DFT results

## triclinic FeNaB2O5 (space group #2)
r²SCAN results
rigidity modulus: 46 GPa
modulus of elasticity in tension: 121 GPa